formula; symmetry; system; functional; remark; result
α-quartz GeO2; P3121; K on Ge's site; DFT-HSE06; this charge state isn't settled; "nearest-neighbour K–O distance, charge state +2 2.59 angstrom; magnitude of the K displacement from its lattice site for defect charge +2 1.72 angstrom; nearest-neighbour K–O distance, charge state 0 2.48 angstrom; magnitude of the K displacement from its lattice site for defect charge 0 1.41 angstrom; nearest-neighbour K–O distance, charge state -1 2.53 angstrom; magnitude of the K displacement from its lattice site for defect charge -1 1.40 angstrom"
O₄SnZn₂; P4₁22, No. 91; zinc-site potassium, on the 4c site with 4 O neighbours at a mean 1.99 Å; DFT-r2SCAN; -; "nearest-neighbour K–O distance, charge state 0 2.30 angstrom; magnitude of the K displacement from its lattice site for defect charge 0 0.11 angstrom; nearest-neighbour K–O distance, charge state -1 2.30 angstrom; magnitude of the K displacement from its lattice site for defect charge -1 0.03 angstrom"